| Crystal | System | Method | Mo-N Wiberg bond order (bond to the leaving group) | Intrinsic atomic orbital charge on the central Mo [e] | Intrinsic atomic orbital charge on the leaving N [e] |
|---|---|---|---|---|---|
| third intermediate in the aqueous cleavage of the Mo-N bond of MoO2(OH)-NHMoO2OH (a cluster model of the oxidised surface of a nitride of Mo) by HO2⁻ (keeping its O-O bond) | 3 further explicit waters, etchant at 1 mol/L, a path on which the metal first binds the new group; at this point: with the bond whole and a new group other than water on the metal | ωB97M-V/SMD//B3LYP-D4 | 0.17 | 1.90 | -0.97 |